| Compound | Space group | Theory | Remark | Sc3S4–Lu3S4 mixing energy (C2/m endmembers as reference) [meV per atom] |
|---|---|---|---|---|
| Lu2ScS4 | Cm | BEEF-vdW | doubtful: it includes the strain energy of another functional's geometry | 0.158 |